First-principles data

formula  symmetry  functional  magnetic moment per atom [μ_B/atom]
SnNiMn  No. 216  r²SCAN+rVV10  1.23